Compound	System	Functional	Remark	Result
gaseous Rh2(C8H10F3N2)4 (C8H10F3N2 has SMILES CC(C)(C)c1cc(C(F)(F)F)[n-]n1)	from the crystal with space group I41/a, 2 formula units per primitive cell, an ordered model of a disordered crystal	rev-vdW-DF2	-	magnitude of the molecular dipole 0.00 D; mean bond length ⟨d(Rh–N)⟩ 2.047 Å; mean bridged Rh-Rh distance 2.318 Å
gaseous Ga(OtBu)3	-	PBE0-D3(BJ)	-	dipole moment of the molecule, μ 0.02 D; energy of the highest-lying occupied molecular orbital -7.66 eV; theoretical HOMO–LUMO gap 7.11 eV; ZPVE 991.3 kJ/mol; standard molar entropy at 298 K 621 J/(mol K); wavenumber of the strongest IR-active mode in the harmonic approximation 994 cm-1
gaseous MoS3	name: molybdenum trisulfide	ωB97M-V without VV10//ωB97X-D3(BJ)	-	permanent dipole moment (PDM) 3.12 D
gaseous MoO2(OEt)	name: ethoxodioxomolybdenum	ωB97M-V without VV10//ωB97X-D3(BJ)	-	permanent dipole moment (PDM) 4.27 D
gaseous CoI(CO)3	name: tricarbonyliodocobalt	ωB97M-V without VV10//ωB97X-D3(BJ)	a ground state's spin is unsure	permanent dipole moment (PDM) 4.43 D
gaseous SiH2(nBu)	name: butyldihydridosilicon	ωB97M-V without VV10//ωB97X-D3(BJ)	-	permanent dipole moment (PDM) 1.07 D
gaseous AuBr	name: gold monobromide	ωB97M-V without VV10//ωB97X-D3(BJ)	-	permanent dipole moment (PDM) 3.91 D
gaseous Mg(NMe2)2	name: bis(dimethylamido)magnesium	ωB97M-V without VV10//ωB97X-D3(BJ)	-	permanent dipole moment (PDM) 0.00 D
gaseous As(CF3)3	-	PBE0-D3(BJ)	-	dipole moment of the molecule, μ 1.31 D; energy of the highest-lying occupied molecular orbital -9.07 eV; theoretical HOMO–LUMO gap 7.85 eV; ZPVE 112.9 kJ/mol; standard molar entropy at 298 K 476 J/(mol K); wavenumber of the strongest IR-active mode in the harmonic approximation 1119 cm-1
gaseous Mo((CH3)3CNH)Cl3	-	ωB97X-D3(BJ)	-	electric dipole magnitude 5.64 D
free pair of neutral cobalt and tellurium atoms	sign convention: + for a positive Te end, state: lowest found	scalar-relativistic r2SCAN	-	μ(R = 0.7 Å) -2.53 D; μ(R = 0.8 Å) -1.03 D; μ(R = 0.9 Å) -0.85 D; μ(R = 1 Å) -0.51 D; μ(R = 1.1 Å) -0.60 D; μ(R = 1.2 Å) 0.78 D
free pair of neutral titanium and yttrium atoms	sign convention: + for a positive Y end, state: lowest found	scalar-relativistic r2SCAN	-	μ(R = 2 Å) 0.54 D; μ(R = 2.2 Å) -0.55 D
free pair of neutral aluminum and gold atoms	sign convention: + for a positive Au end, state: lowest found	scalar-relativistic r2SCAN	-	μ(R = 0.25 Å) -3.29 D; μ(R = 0.3 Å) -4.82 D; μ(R = 0.35 Å) -3.15 D; μ(R = 0.4 Å) -1.45 D; μ(R = 0.45 Å) -0.60 D; μ(R = 0.5 Å) 0.10 D
gaseous Zn(dmp)2	dmp: 3-dimethylaminopropyl	PBE0-D3(BJ)	-	dipole moment of the molecule, μ 2.58 D; energy of the highest-lying occupied molecular orbital -5.68 eV; theoretical HOMO–LUMO gap 5.39 eV; ZPVE 879.0 kJ/mol; standard molar entropy at 298 K 534 J/(mol K); wavenumber of the strongest IR-active mode in the harmonic approximation 2975 cm-1
free pair of neutral rhodium and barium atoms	sign convention: + for a positive Ba end, state: lowest found	scalar-relativistic r2SCAN	-	μ(R = 1.4 Å) 4.78 D; μ(R = 1.5 Å) 5.20 D; μ(R = 1.6 Å) 5.48 D; μ(R = 1.8 Å) 5.65 D; μ(R = 2 Å) 5.46 D; μ(R = 2.2 Å) 5.17 D
gaseous PMe2Br	-	PBE0-D3(BJ)	-	dipole moment of the molecule, μ 2.46 D; energy of the highest-lying occupied molecular orbital -6.90 eV; theoretical HOMO–LUMO gap 6.03 eV; ZPVE 200.5 kJ/mol; standard molar entropy at 298 K 335 J/(mol K); wavenumber of the strongest IR-active mode in the harmonic approximation 392 cm-1
gaseous WO2Br2	name: dibromodioxotungsten	ωB97M-V without VV10//ωB97X-D3(BJ)	-	permanent dipole moment (PDM) 2.13 D
free pair of neutral magnesium and lead atoms	sign convention: + for a positive Pb end, state: lowest found	scalar-relativistic r2SCAN	-	μ(R = 0.25 Å) -4.58 D; μ(R = 0.3 Å) -4.09 D; μ(R = 0.35 Å) -1.91 D; μ(R = 0.4 Å) -0.61 D; μ(R = 0.45 Å) 0.51 D; μ(R = 0.5 Å) 1.55 D
gaseous [CdCl2]2	-	PBE0-D3(BJ)	-	dipole moment of the molecule, μ 0.02 D; energy of the highest-lying occupied molecular orbital -8.75 eV; theoretical HOMO–LUMO gap 6.16 eV; ZPVE 12.3 kJ/mol; standard molar entropy at 298 K 436 J/(mol K); wavenumber of the strongest IR-active mode in the harmonic approximation 369 cm-1
gaseous InO(OH)	name: hydroxooxoindium	ωB97M-V without VV10//ωB97X-D3(BJ)	-	permanent dipole moment (PDM) 4.43 D
gaseous MgCp(OtBu)	-	PBE0-D3(BJ)	-	dipole moment of the molecule, μ 1.30 D; energy of the highest-lying occupied molecular orbital -6.74 eV; theoretical HOMO–LUMO gap 6.17 eV; ZPVE 548.4 kJ/mol; standard molar entropy at 298 K 446 J/(mol K); wavenumber of the strongest IR-active mode in the harmonic approximation 1282 cm-1
gaseous SiMe3(dmae)	name: (2-dimethylaminoethoxy)trimethylsilane	ωB97M-V without VV10//ωB97X-D3(BJ)	-	permanent dipole moment (PDM) 1.76 D
gaseous Ir(C5Me5)(cod)	from the crystal with space group P21/c, 4 formula units per primitive cell, hypothetical packing copied from the Co analogue	rev-vdW-DF2	-	magnitude of the molecular dipole 2.14 D; mean bond length ⟨d(Ir–C)⟩ 2.197 Å
gaseous MgHCl	name: chlorohydridomagnesium	ωB97M-V without VV10//ωB97X-D3(BJ)	-	permanent dipole moment (PDM) 1.54 D
an isolated pair of neutral Ar and Hg atoms	lowest electronic state found, positive if the Hg end is positive	scalar-relativistic r2SCAN	-	μ(R = 0.7 Å) -0.77 D; μ(R = 0.8 Å) 0.57 D; μ(R = 0.9 Å) 0.07 D; μ(R = 1 Å) -0.83 D; μ(R = 1.1 Å) -1.74 D; μ(R = 1.2 Å) -2.54 D
gaseous Hf(NMe2)2(NEtMe)	name: bis(dimethylamido)(ethylmethylamido)hafnium	ωB97M-V without VV10//ωB97X-D3(BJ)	-	permanent dipole moment (PDM) 0.79 D
gaseous Sc(tBu)Cl2	-	PBE0-D3(BJ)	-	dipole moment of the molecule, μ 3.38 D; energy of the highest-lying occupied molecular orbital -6.55 eV; theoretical HOMO–LUMO gap 4.49 eV; ZPVE 317.8 kJ/mol; standard molar entropy at 298 K 435 J/(mol K); wavenumber of the strongest IR-active mode in the harmonic approximation 463 cm-1
gaseous GeCl3(iPr-amd)	iPr-amd: N,N'-diisopropylacetamidinato	PBE0-D3(BJ)	-	dipole moment of the molecule, μ 7.12 D; energy of the highest-lying occupied molecular orbital -7.00 eV; theoretical HOMO–LUMO gap 5.72 eV; ZPVE 656.4 kJ/mol; standard molar entropy at 298 K 588 J/(mol K); wavenumber of the strongest IR-active mode in the harmonic approximation 1525 cm-1
gaseous Li(NEt2)	-	PBE0-D3(BJ)	-	dipole moment of the molecule, μ 4.89 D; energy of the highest-lying occupied molecular orbital -4.25 eV; theoretical HOMO–LUMO gap 3.21 eV; ZPVE 358.8 kJ/mol; standard molar entropy at 298 K 354 J/(mol K); wavenumber of the strongest IR-active mode in the harmonic approximation 2884 cm-1
gaseous CoClBr	name: bromochlorocobalt	ωB97M-V without VV10//ωB97X-D3(BJ)	-	permanent dipole moment (PDM) 0.24 D
gaseous SiH3(iBu)	name: isobutylsilane	ωB97M-V without VV10//ωB97X-D3(BJ)	-	permanent dipole moment (PDM) 0.90 D
free pair of neutral lithium and chlorine atoms	sign convention: + for a positive Cl end, state: lowest found	scalar-relativistic r2SCAN	-	μ(R = 0.25 Å) -1.57 D; μ(R = 0.3 Å) -1.00 D; μ(R = 0.35 Å) -0.49 D; μ(R = 0.4 Å) -0.06 D; μ(R = 0.45 Å) 0.28 D; μ(R = 0.5 Å) 0.55 D